Computed values

* GaAs(110) fully covered by OH on the top Ga sites and H on the top As sites, one per site, reaction O-H* + Ti(NMe2)4 → O-Ti(NMe2)3* + HNMe2 (first ligand exchange), 1.35 nm² supercell: RPBE//r2SCAN+rVV10 (remark: r2SCAN+rVV10 missed its lab check on barriers) activation barrier (from the adsorbed state) 0.65 eV, transition-state energy (relative to the separated reactants) 1.20 eV, reverse barrier (from the adsorbed products) 0.58 eV
* hydroxylated (0001) face of La₂O₃ in the hexagonal phase with an areal density of 10.0 OH per nm², band of the bend of OH bonded to Hf and two La (the higher in wavenumber of 2 such; one mode per cell) at the reacting site after the step O-H* + O-HfCl3* → (O)2HfCl2* + HCl (earlier: HfCl4 binds at O-H and loses Cl as HCl), 1.2 nm² surface cell: r2SCAN+rVV10 (remark: not checked against measurements; one of several forms of this termination; the product may have lower forms) infrared intensity (per cell, field normal to the surface) 55 km/mol